Calculated properties

- CuCo8Zr3 [R3m, No. 160]: r2SCAN density 8.38 g/cm³, energy above competing phases 48 meV/atom, cohesive energy 5.04 eV/atom, states at Fermi level 0.97 per eV per atom
- HgPt2Po3 [P-3m1, No. 164]: vdW-DF3-opt2 density 12.57 g/cm³, energy above competing phases 13 meV/atom, states at Fermi level 0.27 per eV per atom
- double perovskite MoCaBa2O6: r2SCAN density 5.70 g/cm³, energy above competing phases -46 meV/atom, cohesive energy 5.83 eV/atom
- Sr7SiN6 [Pbcn]: r2SCAN density 4.70 g/cm³, energy above competing phases -4 meV/atom, cohesive energy 4.21 eV/atom
- AcAlO3 [Pm-3m]: r2SCAN density 8.70 g/cm³, energy above competing phases -112 meV/atom, cohesive energy 6.72 eV/atom
- otavite (CdCO3) [R-3c, No. 167]: r2SCAN density 4.98 g/cm³, energy above competing phases -186 meV/atom, cohesive energy 4.95 eV/atom [lab value: density = 5.026 g/cm³ (hexagonal)]
- Sc4C5 [Pbam, No. 55]: r2SCAN density 3.45 g/cm³, energy above competing phases 19 meV/atom, cohesive energy 6.57 eV/atom, states at Fermi level 0.31 per eV per atom
- CuAu2RuO4 [P2/m]: r2SCAN+U density 10.24 g/cm³, energy above competing phases 43 meV/atom, states at Fermi level 0.10 per eV per atom
- Al8SiO14 [Pmc2_1, No. 26]: r2SCAN+rVV10 density 3.02 g/cm³, energy above competing phases 127 meV/atom, cohesive energy 6.45 eV/atom
- AlTcHf2 [P4/mmm, No. 123]: r2SCAN density 11.15 g/cm³, energy above competing phases -7 meV/atom, cohesive energy 6.19 eV/atom, states at Fermi level 0.24 per eV per atom
- FeRh6B3 [Cm]: r2SCAN density 10.27 g/cm³, energy above competing phases 40 meV/atom, cohesive energy 5.88 eV/atom, states at Fermi level 0.68 per eV per atom
- MnTaO4 [P2/c]: r2SCAN density 7.64 g/cm³, energy above competing phases 6 meV/atom, cohesive energy 6.43 eV/atom
- CdIn3AsTe4 [P1]: r2SCAN density 5.58 g/cm³, energy above competing phases 8 meV/atom, cohesive energy 2.72 eV/atom
- Ni2Ti13 [P-1, No. 2]: r2SCAN+rVV10 density 5.11 g/cm³, energy above competing phases 42 meV/atom, cohesive energy 4.98 eV/atom, states at Fermi level 1.03 per eV per atom
- AlFe4 [I4/m, No. 87]: r2SCAN density 6.91 g/cm³, energy above competing phases 26 meV/atom, cohesive energy 4.58 eV/atom, states at Fermi level 0.54 per eV per atom
- BiSbTeSe2 [R3m, No. 160]: r2SCAN+rVV10 density 6.83 g/cm³, energy above competing phases -3 meV/atom, cohesive energy 2.97 eV/atom
- Cr2Nb2C3 [C2/m, No. 12]: r2SCAN density 6.95 g/cm³, energy above competing phases -6 meV/atom, cohesive energy 6.47 eV/atom, states at Fermi level 0.30 per eV per atom
- InCdAgSe3 [I-42d, No. 122]: r2SCAN+rVV10 density 5.69 g/cm³, energy above competing phases 3 meV/atom, cohesive energy 3.11 eV/atom
- Sc2AsS [I4_1/amd, No. 141]: r2SCAN density 4.27 g/cm³, energy above competing phases 0 meV/atom, cohesive energy 5.35 eV/atom, states at Fermi level 0.38 per eV per atom
- AlZn2AgSe4 [I-4, No. 82]: r2SCAN+rVV10 density 5.17 g/cm³, energy above competing phases 20 meV/atom, cohesive energy 3.39 eV/atom
- Li6TlIn3 [P21/m]: r2SCAN density 5.17 g/cm³, energy above competing phases 30 meV/atom, cohesive energy 2.19 eV/atom, states at Fermi level 0.26 per eV per atom
- AcVO3 [Pm-3m]: r2SCAN density 8.71 g/cm³, energy above competing phases 7 meV/atom, cohesive energy 6.63 eV/atom, states at Fermi level 0.21 per eV per atom
- IrPt2Au [P4/mmm]: r2SCAN density 20.77 g/cm³, energy above competing phases 92 meV/atom, cohesive energy 5.36 eV/atom, states at Fermi level 1.03 per eV per atom
- ordered HgSe0.75S0.25 [P3_221, No. 154]: r2SCAN density 8.13 g/cm³, energy above competing phases 4 meV/atom, cohesive energy 1.80 eV/atom
- HoCrO4 [I41/amd]: r2SCAN+U density 6.00 g/cm³, energy above competing phases -6 meV/atom
- half-Heusler SnPtTh: r2SCAN density 11.55 g/cm³, energy above competing phases -110 meV/atom, cohesive energy 6.14 eV/atom
- Au5Rb [P6/mmm, No. 191]: r2SCAN density 13.47 g/cm³, energy above competing phases -43 meV/atom, cohesive energy 3.19 eV/atom, states at Fermi level 0.22 per eV per atom
- CdI2-type TiTe2: r2SCAN+D4 density 6.06 g/cm³, energy above competing phases -35 meV/atom, states at Fermi level 0.41 per eV per atom [lab value: density = 6.26 g/cm³ (CdI2 type, X-ray diffraction)]
- ZnCa5O6 [C2/m, No. 12]: r2SCAN density 3.83 g/cm³, energy above competing phases 58 meV/atom, cohesive energy 5.31 eV/atom
- AlZnPS [R3m, No. 160]: r2SCAN density 3.22 g/cm³, energy above competing phases -10 meV/atom, cohesive energy 3.72 eV/atom
- YRbO2 [R-3m, No. 166]: r2SCAN density 5.01 g/cm³, energy above competing phases -116 meV/atom, cohesive energy 5.58 eV/atom
- PrSi [Pnma]: r2SCAN density 5.66 g/cm³, energy above competing phases -39 meV/atom, states at Fermi level 0.65 per eV per atom [lab value: density = 5.837 g/cm³ (X-ray)]